| formula | symmetry | case | method | computed widest gap near the Fermi level [eV] | computed gap between filled and empty levels [eV] |
|---|---|---|---|---|---|
| Mg2Zn6S7Se | Cm | neutral missing S atom (site 4 of 7), 32-site supercell | HSE | 2.611 | 2.611 |
| TaVIr2Ge2 | Pm | neutral Ir antisite on the Ta site (site 2 of 4), 48-site supercell | r²SCAN | 0.302 | 0.302 |
| Sr2CaPbSe4 | P2/m | neutral Ca antisite on the Pb site, 32-site supercell | r²SCAN+SOC | 2.537 | 2.537 |
| InSiTe3 | P-31m | - | r²SCAN+D3(BJ) | 0.661 | 0.661 |